Computed values

Compound	Space group	Case	Method	Remark	Result
Ru$_2$CuAl$_6$	C2/m	[100] axis strained uniaxially by -1.2%	PBEsol	-	near-Fermi-level density of states (DOS, window half-width ≈ 0.2 eV) 0.211 states/eV per atom; strain-induced change in total energy 1.461 meV/atom; axial stress under uniaxial loading (tensile positive) -2.685 GPa
TlCoF3	P4/mmm	-	r2SCAN	-	volume per atom 13.9 Å3/atom
In$_2$Ga$_5$As$_5$Sb$_2$	R3m	pressurized to 1 GPa	PBEsol+D3(BJ)	-	calculated bandgap energy 0.00 eV
ordered CuSn$_{0.5}$Ge$_{0.5}$O$_3$	Pmm2	-0.5% (001) biaxial strain	LDA	-	calculated bandgap energy 0.00 eV
SrCu$_2$SbF$_8$	P$\bar{1}$	-	PBEsol	-	volume per atom 14.0 Å3/atom
Ni3Cu	Pmm2	-	PBEsol+DMFT	-	largest long-lived d-shell local moment in the paramagnetic state 0.328 μ_B; maximum instantaneous local moment of a d shell 1.024 μ_B; effective mass enhancement 2.283
ordered Ba$_{0.8}$Sr$_{0.2}$O	I4/m	-	BLYP	doubtful	CBM effective mass 0.53 m_e
SrCuNiP$_2$	C2	-	optB88-vdW	-	near-Fermi-level density of states (DOS, window half-width ≈ 0.4 eV) 0.344 states/eV per atom